First-principles data

compound	space group	functional	closest Co–Si contact distance [Å]	closest Nb–Si contact distance [Å]	closest Hf–Si contact distance [Å]
HfNbCoSi$_{2}$	C2/m	r2SCAN	2.22	2.64	2.65